DFT results

r2SCAN predicts that a Zn atom (bonded to 4 O; 3.23 Å from the defect) at interstitial H (charge +1; as a hydroxyl; nearest metals In at 2.5 Å, In at 2.7 Å, In at 2.8 Å, Zn at 2.9 Å and Zn at 3.1 Å) in a-In–Ga–Zn–O with cation ratio In:Ga:Zn = 2:1:3 (remark: not checked against measurements; a learned potential made the glass; without the cell's charged background, about 0.2 eV higher per unit of positive charge; with the core hole its sign may differ) has a Zn 1s binding energy shift in the initial-state approximation, relative to the Zn mean in the pristine film of -0.04 eV and an initial-state ΔBE(Zn 1s) vs. the same atom without the defect of 0.04 eV.